Relaxed structures from a DFT study of interstitial N at the Si core of the 90° Shockley partial in SiC (F-43m)

They can include metastable forms and reference structures, such as a clean host or a free molecule. Learned potentials proposed many of the starting structures, and made any amorphous part.

The defect in the dipole's cell (C288NSi288, charge -1), relaxed in r2SCAN:
577
Lattice="15.0888 -15.1411 0.0158 16.9147 15.1411 -0.0209 0 0 12.3218" pbc="T T T"
C 8.444 -7.875 0.017
C 15.651 -5.366 0.004
C 20.928 -5.389 0.006
Si 22.698 -4.792 0.022
Si 6.593 -4.687 0.018
Si 17.438 -4.74 0.002
C 22.752 -2.905 0.024
C 27.833 -2.917 0.005
C 6.509 -2.805 0.024
C 2.589 -0.313 0.019
C 14.325 -0.311 -0.003
Si 6.042 0.338 0.03
C 16.295 2.212 -0.004
C 27.267 2.161 0.004
Si 18.091 2.842 -0.007
Si 29.044 2.832 -0.009
Si 12.839 2.902 0
C 18.159 4.733 0
C 23.553 4.686 0.028
C 12.874 4.768 0.005
Si 25.354 5.34 0.004
Si 14.633 5.378 0.002
Si 19.954 5.356 0.004
C 9.338 7.239 -0.004
C 14.632 7.254 0.005
C 19.963 7.252 0.002
Si 11.1 7.849 0.019
Si 16.394 7.885 -0.001
Si 21.753 7.892 0.008
C 11.074 9.713 0.046
C 16.345 9.77 -0.007
C 21.719 9.79 -0.002
Si 12.818 10.354 0.004
Si 18.106 10.406 -0.012
Si 10.941 0.506 0.133
Si 23.549 2.76 0.064
Si 24.519 -2.325 0.169
C 25.054 -0.5 0.604
Si 8.859 0.516 1.179
C 26.587 -0.493 1.314
C 9.49 -2.706 1.448
C 13.05 -12.934 1.544
Si 14.815 -12.298 1.548
C 14.74 -10.408 1.547
C 20.036 -10.391 1.531
Si 16.511 -9.779 1.546
C 11.133 -7.881 1.546
C 16.494 -7.89 1.544
C 21.776 -7.894 1.538
Si 12.934 -7.25 1.547
Si 18.266 -7.261 1.544
C 18.296 -5.377 1.543
C 12.975 -5.349 1.546
Si 20.07 -4.761 1.545
Si 14.78 -4.729 1.545
Si 9.377 -4.633 1.522
C 20.154 -2.874 1.54
C 3.7 -2.838 1.515
C 14.898 -2.836 1.545
Si 5.459 -2.183 1.535
Si 16.71 -2.206 1.538
Si 11.391 -2.137 1.515
C 22.176 -0.383 1.489
C 16.955 -0.319 1.525
Si 18.775 0.309 1.497
Si 30.167 0.312 1.509
C 3.256 2.219 1.529
C 13.673 2.229 1.54
C 18.972 2.198 1.527
C 8.475 2.324 1.466
Si 20.803 2.805 1.532
Si 4.997 2.865 1.532
Si 15.443 2.852 1.539
Si 10.221 2.955 1.527
C 15.503 4.738 1.542
C 20.851 4.709 1.542
C 26.246 4.672 1.538
C 10.228 4.801 1.538
Si 6.699 5.384 1.511
Si 11.995 5.384 1.545
Si 17.278 5.366 1.54
C 17.282 7.253 1.54
Si 13.744 7.873 1.546
Si 19.059 7.883 1.54
C 13.702 9.749 1.547
C 19.008 9.772 1.532
Si 15.448 10.393 1.534
Si 20.781 10.42 1.529
C 15.348 12.278 1.52
Si 17.083 12.927 1.517
C 16.874 14.819 1.514
Si 11.134 -9.798 1.55
Si 23.544 -7.301 1.55
Si 7.547 -7.217 1.56
C 23.539 -5.451 1.559
C 7.549 -5.284 1.554
Si 25.286 -4.841 1.624
Si 21.926 -2.275 1.553
Si 26.958 -2.329 1.553
C 5.271 -0.293 1.585
C 11.809 -0.279 1.581
Si 3.465 0.33 1.557
Si 13.54 0.338 1.552
Si 26.271 2.733 1.551
Si 22.658 5.335 1.567
C 11.987 7.246 1.556
C 22.666 7.257 1.55
C 25.258 -2.997 1.713
C 24.387 2.11 1.655
Si 23.923 0.234 1.868
C 9.27 -0.148 2.917
Si 8.857 -1.93 3.019
C 29.27 -0.335 3.009
Si 21.348 0.268 3.019
Si 27.398 0.267 2.962
Si 7.577 2.911 3.019
C 7.582 4.781 3.042
C 15.712 -12.93 3.086
Si 17.469 -12.298 3.089
C 12.052 -10.419 3.087
C 17.397 -10.411 3.085
Si 13.837 -9.782 3.086
Si 19.158 -9.78 3.079
C 8.445 -7.877 3.095
C 13.827 -7.886 3.085
C 19.135 -7.901 3.082
Si 15.612 -7.26 3.084
Si 20.897 -7.286 3.08
Si 10.24 -7.221 3.083
C 15.652 -5.368 3.084
C 20.905 -5.425 3.085
C 10.269 -5.295 3.071
Si 22.668 -4.851 3.092
Si 6.584 -4.664 3.093
Si 12.092 -4.694 3.086
Si 17.437 -4.741 3.083
C 22.676 -3.023 3.089
C 17.545 -2.851 3.08
C 27.836 -2.904 3.101
C 6.231 -2.807 3.103
C 12.2 -2.795 3.095
Si 2.813 -2.211 3.086
Si 14.049 -2.186 3.09
Si 19.333 -2.227 3.077
N 7.201 -1.711 3.079
C 2.604 -0.318 3.084
C 14.327 -0.303 3.112
C 19.557 -0.338 3.056
Si 0.815 0.317 3.069
Si 16.126 0.323 3.086
Si 10.975 0.418 3.099
C 16.302 2.212 3.078
C 21.666 2.157 3.096
C 27.243 2.166 3.064
C 5.839 2.264 3.056
C 11.07 2.288 3.065
Si 18.097 2.838 3.073
Si 29.033 2.822 3.059
Si 12.825 2.88 3.078
C 18.162 4.73 3.078
C 23.55 4.685 3.128
C 12.864 4.753 3.084
Si 25.355 5.336 3.085
Si 9.342 5.391 3.075
Si 14.628 5.37 3.082
Si 19.955 5.353 3.082
C 9.336 7.247 3.082
C 14.627 7.248 3.085
C 19.962 7.25 3.079
Si 11.103 7.844 3.102
Si 16.39 7.881 3.08
Si 21.75 7.896 3.084
C 11.084 9.697 3.129
C 16.34 9.765 3.076
C 21.707 9.798 3.075
Si 12.818 10.357 3.094
Si 18.1 10.399 3.072
C 17.98 12.287 3.063
Si 14.451 12.916 3.054
Si 6.136 0.306 3.187
Si 23.537 2.762 3.184
Si 24.355 -2.35 3.266
C 23.847 -0.514 3.73
Si 8.162 0.519 4.261
C 22.309 -0.504 4.404
C 26.73 -0.379 4.547
C 13.036 -12.938 4.621
Si 14.81 -12.303 4.625
C 14.736 -10.411 4.627
C 20.038 -10.393 4.623
Si 11.152 -9.775 4.628
Si 16.509 -9.782 4.624
C 11.143 -7.868 4.622
C 16.492 -7.893 4.625
C 21.779 -7.892 4.62
Si 18.263 -7.266 4.621
Si 23.545 -7.291 4.637
Si 7.546 -7.219 4.634
Si 12.939 -7.245 4.624
C 18.291 -5.384 4.623
C 23.541 -5.434 4.644
C 7.549 -5.289 4.625
C 12.98 -5.348 4.622
Si 20.063 -4.775 4.622
Si 14.783 -4.729 4.624
Si 9.376 -4.637 4.612
C 20.14 -2.898 4.62
C 14.903 -2.84 4.626
C 9.483 -2.713 4.623
Si 21.908 -2.332 4.611
Si 26.952 -2.272 4.631
Si 16.712 -2.207 4.622
C 16.958 -0.32 4.623
Si 3.432 0.321 4.63
Si 18.755 0.313 4.603
Si 30.147 0.309 4.569
C 3.257 2.215 4.615
C 13.661 2.229 4.624
C 18.96 2.203 4.617
C 8.469 2.335 4.56
Si 15.44 2.848 4.619
Si 20.783 2.82 4.621
Si 26.341 2.812 4.636
Si 5.001 2.861 4.59
Si 10.214 2.915 4.602
C 15.5 4.735 4.622
C 20.844 4.72 4.627
C 26.281 4.716 4.621
C 10.226 4.778 4.611
Si 22.651 5.346 4.648
Si 6.702 5.382 4.591
Si 11.991 5.376 4.626
Si 17.277 5.362 4.619
C 11.986 7.24 4.639
C 17.28 7.249 4.62
C 22.663 7.263 4.628
Si 13.744 7.868 4.627
Si 19.057 7.877 4.619
C 13.705 9.741 4.628
C 19.003 9.763 4.615
Si 15.448 10.395 4.616
Si 20.774 10.407 4.619
C 15.347 12.284 4.603
Si 17.084 12.928 4.604
C 16.876 14.822 4.583
Si 25.295 -4.829 4.683
C 25.273 -2.977 4.739
C 3.68 -2.861 4.663
Si 5.42 -2.201 4.662
Si 11.349 -2.141 4.663
C 5.166 -0.33 4.67
C 11.64 -0.254 4.703
Si 13.475 0.345 4.656
C 24.56 2.144 4.74
Si 24.988 0.26 4.952
C 7.849 -0.276 5.976
Si 21.521 0.258 6.048
C 10.274 -5.319 6.148
C 6.51 -2.804 6.145
Si 8.317 -2.12 6.053
C 19.646 -0.341 6.103
C 29.353 -0.338 6.125
Si 27.564 0.265 6.081
C 5.887 2.236 6.134
C 21.697 2.157 6.138
Si 7.601 2.924 6.099
C 7.583 4.784 6.13
Si 9.346 5.384 6.148
Si 14.456 12.908 6.144
C 15.71 -12.929 6.167
Si 17.467 -12.297 6.164
C 12.056 -10.412 6.17
C 17.399 -10.407 6.164
Si 13.84 -9.778 6.168
Si 19.157 -9.764 6.154
C 8.444 -7.875 6.176
C 13.827 -7.883 6.166
C 19.141 -7.884 6.16
Si 15.613 -7.258 6.165
Si 20.908 -7.266 6.16
Si 10.242 -7.23 6.163
C 15.651 -5.367 6.166
C 20.928 -5.39 6.166
Si 22.698 -4.792 6.183
Si 6.596 -4.687 6.163
Si 12.097 -4.709 6.163
Si 17.438 -4.74 6.164
C 22.752 -2.905 6.184
C 27.833 -2.917 6.168
C 12.228 -2.819 6.172
C 17.549 -2.85 6.162
Si 2.817 -2.204 6.189
Si 14.056 -2.196 6.17
Si 19.345 -2.225 6.153
C 2.61 -0.313 6.185
C 14.324 -0.313 6.172
Si 0.809 0.319 6.16
Si 6.066 0.337 6.15
Si 16.114 0.322 6.156
C 16.294 2.211 6.161
C 27.268 2.161 6.165
C 11.088 2.352 6.157
Si 18.091 2.842 6.156
Si 23.549 2.76 6.225
Si 29.044 2.832 6.153
Si 12.838 2.9 6.162
C 18.159 4.732 6.162
C 23.552 4.686 6.189
C 12.874 4.767 6.167
Si 25.354 5.339 6.164
Si 14.633 5.377 6.164
Si 19.954 5.356 6.165
C 9.339 7.24 6.159
C 14.632 7.254 6.167
C 19.963 7.252 6.162
Si 11.101 7.85 6.181
Si 16.394 7.885 6.161
Si 21.753 7.892 6.165
C 11.075 9.713 6.208
C 16.346 9.771 6.158
C 21.72 9.789 6.154
Si 12.818 10.354 6.167
Si 18.106 10.406 6.156
C 17.983 12.294 6.16
Si 24.519 -2.325 6.329
Si 10.935 0.506 6.299
C 25.054 -0.5 6.764
Si 8.827 0.503 7.337
C 26.585 -0.492 7.475
C 9.407 -2.729 7.602
C 22.177 -0.384 7.65
C 8.461 2.318 7.631
C 13.052 -12.933 7.705
Si 14.818 -12.298 7.708
C 14.741 -10.408 7.707
C 20.037 -10.381 7.688
Si 11.133 -9.798 7.711
Si 16.512 -9.779 7.704
C 11.132 -7.881 7.707
C 16.495 -7.891 7.704
C 21.777 -7.889 7.699
Si 12.933 -7.251 7.708
Si 18.267 -7.263 7.702
Si 23.545 -7.299 7.711
Si 7.545 -7.222 7.718
C 12.972 -5.351 7.709
C 18.297 -5.378 7.703
C 23.539 -5.449 7.72
C 7.546 -5.293 7.705
Si 20.07 -4.761 7.705
Si 9.366 -4.651 7.666
Si 14.779 -4.731 7.708
C 20.155 -2.875 7.7
C 3.81 -2.814 7.715
C 14.897 -2.839 7.713
Si 21.927 -2.275 7.714
Si 26.956 -2.329 7.715
Si 16.71 -2.208 7.702
Si 5.607 -2.145 7.72
Si 11.344 -2.149 7.687
C 16.956 -0.321 7.689
Si 3.485 0.334 7.716
Si 13.516 0.328 7.721
Si 18.775 0.309 7.66
Si 30.169 0.313 7.67
C 3.266 2.221 7.689
C 13.661 2.221 7.704
C 18.972 2.198 7.69
Si 26.271 2.733 7.712
Si 15.436 2.849 7.702
Si 20.803 2.806 7.694
Si 4.995 2.886 7.667
Si 10.209 2.945 7.687
C 15.501 4.736 7.704
C 20.851 4.71 7.703
C 26.246 4.672 7.699
C 10.225 4.795 7.7
Si 22.658 5.334 7.727
Si 6.701 5.392 7.667
Si 11.992 5.379 7.706
Si 17.279 5.368 7.702
C 11.986 7.243 7.718
C 17.288 7.258 7.701
C 22.667 7.256 7.709
Si 13.743 7.872 7.708
Si 19.068 7.892 7.7
C 13.703 9.748 7.71
C 19.031 9.787 7.696
Si 15.45 10.395 7.698
Si 20.813 10.433 7.694
C 15.348 12.28 7.689
Si 17.083 12.929 7.69
C 16.879 14.821 7.676
Si 25.286 -4.84 7.785
C 5.341 -0.261 7.764
C 11.773 -0.297 7.753
C 24.388 2.11 7.816
C 25.256 -2.996 7.874
Si 23.923 0.234 8.029
C 9.106 -0.276 9.068
Si 27.397 0.268 9.122
C 15.717 -12.928 9.246
Si 17.472 -12.295 9.249
C 12.052 -10.419 9.248
C 17.399 -10.409 9.245
Si 13.838 -9.782 9.246
Si 19.157 -9.774 9.239
C 13.827 -7.887 9.246
C 19.135 -7.899 9.242
Si 15.613 -7.261 9.245
Si 20.897 -7.283 9.241
Si 10.237 -7.222 9.245
C 15.653 -5.371 9.245
C 20.905 -5.423 9.246
C 10.257 -5.296 9.233
Si 12.083 -4.701 9.248
Si 17.438 -4.743 9.243
C 17.548 -2.854 9.241
Si 2.858 -2.2 9.247
Si 19.335 -2.228 9.238
Si 8.605 -2.103 9.184
C 2.619 -0.31 9.241
C 19.559 -0.339 9.217
C 29.268 -0.334 9.168
Si 0.819 0.32 9.227
Si 16.12 0.322 9.246
Si 21.349 0.268 9.179
C 11.026 2.238 9.223
C 16.298 2.211 9.239
C 27.243 2.167 9.224
C 5.831 2.341 9.226
Si 18.097 2.84 9.234
Si 29.033 2.823 9.219
Si 7.587 2.938 9.177
Si 12.799 2.853 9.238
C 12.851 4.735 9.245
C 18.164 4.735 9.239
C 7.583 4.795 9.204
Si 25.355 5.335 9.247
Si 9.344 5.394 9.235
Si 14.621 5.362 9.243
Si 19.96 5.36 9.243
C 9.337 7.249 9.243
C 14.626 7.244 9.246
C 19.976 7.265 9.24
Si 16.393 7.882 9.241
Si 21.771 7.91 9.245
C 16.35 9.769 9.237
C 21.756 9.831 9.236
Si 18.115 10.408 9.233
C 18.01 12.296 9.224
Si 14.446 12.917 9.215
C 8.443 -7.878 9.256
Si 22.668 -4.85 9.253
Si 6.65 -4.633 9.253
C 22.676 -3.022 9.25
C 27.832 -2.904 9.262
C 12.172 -2.803 9.258
C 6.64 -2.672 9.251
Si 14.035 -2.191 9.251
C 14.315 -0.308 9.272
Si 10.878 0.346 9.255
C 21.666 2.157 9.257
Si 23.538 2.761 9.345
C 23.549 4.685 9.289
Si 11.103 7.844 9.263
C 11.083 9.697 9.29
Si 12.817 10.357 9.255
Si 24.355 -2.349 9.427
Si 6.021 0.489 9.373
C 23.847 -0.514 9.891
Si 8.113 0.503 10.43
C 22.31 -0.504 10.566
C 26.73 -0.379 10.707
Si 30.145 0.31 10.727
C 8.447 2.316 10.714
C 16.874 14.823 10.736
C 13.036 -12.937 10.78
Si 14.81 -12.302 10.785
C 14.736 -10.411 10.787
C 20.034 -10.376 10.79
Si 11.152 -9.775 10.789
Si 16.509 -9.781 10.786
C 11.142 -7.867 10.784
C 16.492 -7.893 10.786
C 21.778 -7.888 10.782
Si 18.264 -7.266 10.783
Si 23.545 -7.289 10.799
Si 7.544 -7.223 10.798
Si 12.938 -7.246 10.785
C 12.977 -5.351 10.782
C 18.292 -5.384 10.784
C 23.541 -5.433 10.805
C 7.546 -5.296 10.796
Si 20.064 -4.774 10.784
Si 25.295 -4.829 10.844
Si 9.363 -4.652 10.789
Si 14.782 -4.731 10.783
C 20.141 -2.899 10.782
C 3.791 -2.832 10.783
C 14.903 -2.843 10.78
C 9.399 -2.727 10.794
Si 21.909 -2.332 10.772
Si 26.95 -2.272 10.792
Si 16.712 -2.208 10.779
Si 5.569 -2.148 10.793
Si 11.302 -2.15 10.815
C 5.163 -0.288 10.837
C 16.958 -0.322 10.779
Si 3.416 0.326 10.804
Si 13.455 0.339 10.807
Si 18.756 0.313 10.762
C 3.257 2.222 10.78
C 13.651 2.222 10.781
C 18.96 2.203 10.777
Si 15.434 2.846 10.778
Si 20.784 2.821 10.781
Si 26.341 2.812 10.797
Si 4.988 2.894 10.783
Si 10.202 2.899 10.762
C 15.499 4.734 10.782
C 20.844 4.721 10.787
C 26.281 4.716 10.782
C 10.219 4.766 10.77
Si 22.651 5.346 10.809
Si 6.702 5.39 10.756
Si 11.985 5.368 10.787
Si 17.278 5.365 10.78
C 11.984 7.234 10.799
C 17.287 7.255 10.78
C 22.664 7.262 10.791
Si 13.743 7.865 10.787
Si 19.067 7.887 10.781
C 13.705 9.74 10.787
C 19.026 9.779 10.774
Si 15.449 10.395 10.774
Si 20.807 10.424 10.775
C 15.346 12.285 10.756
Si 17.083 12.93 10.753
C 25.271 -2.976 10.9
C 11.601 -0.267 10.853
C 24.56 2.144 10.901
Si 24.988 0.261 11.113
C 7.832 -0.276 12.154
Si 21.521 0.258 12.209
Si 27.563 0.265 12.241
C 15.705 -12.929 12.327
Si 17.461 -12.294 12.332
C 12.056 -10.412 12.33
C 17.397 -10.405 12.327
Si 13.84 -9.778 12.329
Si 19.155 -9.761 12.326
C 13.827 -7.883 12.327
C 19.14 -7.882 12.325
Si 15.613 -7.258 12.327
Si 20.908 -7.266 12.324
Si 10.242 -7.229 12.327
C 10.274 -5.317 12.317
Si 12.097 -4.708 12.323
C 12.229 -2.817 12.313
C 17.549 -2.849 12.321
Si 2.814 -2.202 12.313
Si 14.057 -2.195 12.318
Si 19.345 -2.225 12.313
Si 8.314 -2.122 12.297
C 19.646 -0.341 12.262
C 29.353 -0.338 12.284
Si 0.798 0.318 12.318
Si 16.115 0.322 12.309
C 5.881 2.239 12.307
C 21.697 2.158 12.298
C 11.091 2.354 12.314
Si 7.596 2.922 12.269
C 7.582 4.782 12.289
Si 9.345 5.382 12.31
C 17.981 12.293 12.289
Si 14.456 12.907 12.3
